{"compound": "MnMg2N3", "space_group": "P-1", "method": "WC", "maximum local spin moment [μB]": 0.938}